{"formula": "Si (111)–TiSi interface, with Te segregation", "xc": "r²SCAN with HSE06 band edges", "remark": "this method failed its lab check", "n-type SBH [eV]": 0.19, "p-type SBH [eV]": 0.93}